DFT results

SrCoSi (P4/nmm) by r2SCAN-L -> density of states within about 0.4 eV of the Fermi energy 0.605 states/eV per atom
BaSrAg2Zn2 (No. 164), (11-20) facet, film 6.9 angstroms in thickness by HSE06 hybrid DFT -> theoretical bandgap 0.0 eV
Th2N2S (P-3m1), (11-20) surface, 15.9 Å film by HSE06 hybrid DFT -> theoretical direct gap Eg,dir 2.339 eV
Y3Ni8Ag (No. 160) by r2SCAN meta-GGA -> density of states within about 0.4 eV of the Fermi energy 0.799 states/eV per atom
Co3Ni8 (No. 12), (100) facet, film 11.3 angstroms in thickness by DFT-LDA -> density of states within about 0.2 eV of the Fermi energy 1.373 states/eV per atom, spin polarisation in the vicinity of the Fermi level -70.70 %, maximum atom-resolved spin moment 1.774 μB
BaCa2Br6 (No. 162), (11-20) facet, film 3.7 angstroms in thickness by HSE06 hybrid DFT -> surface formation energy 0.2 J m-2
Al4N2PAs (No. 156), (11-20) facet, film 5.3 angstroms in thickness by r2SCAN meta-GGA -> ionization potential 5.4 eV
Ge4Si (No. 12), V_Ge^× defect (site 4 of 4), 30-atom supercell by r2SCAN meta-GGA -> mean radial displacement of the defect's first coordination shell (positive outward) -0.260 Å, max. displacement of host atoms 0.321 Å
Sr2IrAuC (No. 123), B_C defect, site fraction 1/6 by HSE06 hybrid DFT -> ΔE_sub 0.7 eV
Rb2Au6SnSi (No. 160) by HSEsol (remark: doubtful: the gap is so narrow that the bands may be crossed or inverted) -> theoretical bandgap 0.1 eV
Sc6Se5S (No. 12), (010) facet, film 5.7 angstroms in thickness by r2SCAN meta-GGA -> theoretical bandgap 0.0 eV
rutile GeO2 (P42/mnm), Sn substituting for Ge, 1 in 16 by DFT-LDA -> ΔE_sub 0.4 eV
Cd2HgSSeTe (No. 5) by PET-OMat-S (machine-learned potential) -> V/N 31 Å³ per atom
Ni2Sn (P63/mmc), (10-10) surface, 11.0 Å film by r2SCAN meta-GGA -> electron work function 4.8 eV
SnSi7Ge8 (No. 115) by GFN1-xTB (tight binding) -> theoretical E_LUMO − E_HOMO 0.108 eV
TaRh2Al (No. 139), (100) facet, film 8.1 angstroms in thickness by DFT (PBEsol) -> electron work function 4.7 eV